First-principles data

Formula	Space group	Case	Method	Surface energy [J/m2]
barium hafnium oxide Ba2HfO4	I4/mmm, tetragonal	(001) facet, 13.3 Å thick film	DFT (PBEsol)	0.58
platinum nickel silicide PtNiSi	P4/nmm, tetragonal	(100) facet, 12.4 Å thick film	DFT (r2SCAN)	1.96